* cation-initiated GaInP₂ on GaAs under +0.9% strain: DFT-PBEsol magnitude of the lattice strain in the barrier layer 0.936 %
* GaAs with 40% GaP, doped with 10^17.9 cm⁻³ Be, grown at 600 °C with anion share 0.4: our DFT code (r2SCAN) (remark: an upper limit) log10(compensating charge concentration [cm^-3]) 12
* ThPtGe3 (I4mm): r2SCAN+rVV10 magnetic moment per atom 0.00 Bohr magnetons per atom
* NdMgNi2 (Pmma): DFT-r2SCAN (remark: 4f moments left out) magnetic moment per atom 0.00 Bohr magnetons per atom
* AcS(10-10) slab (P-6m2, No. 187): r2SCAN+rVV10 γ_surf 0.75 J/m2
* NiRuAl2 (Fm-3m): DFT-r2SCAN magnetic moment per atom 0.00 Bohr magnetons per atom
* (B, Ta)-codoped Σ5(310) GB in Co: VASP (PBEsol) grain boundary formation energy -0.979 J/m2, interface separation work (W_sep) 6.02 J/m2, expansion normal to the grain boundary 1.11 Å
* rocksalt ZrO (Fm-3m, No. 225): DFT-PBE magnetic moment per atom 0.00 Bohr magnetons per atom
* beryllium-doped BP with a dopant concentration of 10^19.7 cm⁻³, annealed at 700 °C after growth at 1100 °C, an anion share of 0.5 and a hydrogen partial pressure of 10^−1 bar: VASP (PBEsol with hybrid band edges) log₁₀ of the hole density in cm⁻³ 19.69, acceptor ionization energy 0.0792 eV, log10 of the solubility limit in cm⁻³ 18.90, supersaturation of the dopant 0.446 eV
* TlCuAl₂Te₄ (Amm2, No. 38): HSE06+D3 theoretical bandgap energy 0.97 eV
* BaCeN₂ (P6₃/mmc, No. 194): DFT-r2SCAN volumetric mass density 6.88 g/cm^3, E_hull (compound itself excluded from the hull) -102 meV atom⁻¹, cohesive energy 5.17 eV atom⁻¹
* A15 Nb₃Ga: DFT-r2SCAN volumetric mass density 8.41 g/cm^3, E_hull (compound itself excluded from the hull) 45 meV atom⁻¹, cohesive energy 5.77 eV atom⁻¹, DOS at EF 1.55 per eV per atom